r²SCAN+rVV10 gives a top Ga atom (originally bonded to 5 F) carrying 3 CF3COO (the surface has 3 F fewer) on GaF3(01-12) at its fivefold site (2.01 nm² cell) (remark: a state may be metastable) a Bader atomic charge of Ga of 2.17 e, a sum of the Bader charges of the ligands of -2.02 e, a Δz(Ga), outward positive of 0.34 Å, a shortest Ga–surface bond length of 1.89 Å and a number of unbroken bonds between the Ga atom and the surface of 3.